Simulation summary

TaCuPtPd [I-4m2, no. 119]
functional: DFT (PBEsol)
θD^el: 282.9 K